When the etch step (*Si)2SiBr2 + Br(g) → (*Si)SiBr3 + *Si• (Br• breaking the Si-Si back bond; once the site has reacted with 1 HBr) on mono-H-terminated Si(111), one H per top-layer Si (1.15 nm² surface cell) is calculated with HSE06-D3(BJ)//r2SCAN+rVV10 (remark: not checked against measurements; without the halogen atom's spin-orbit coupling), the adsorption energy before reaction (negative if bound) is -0.44 eV.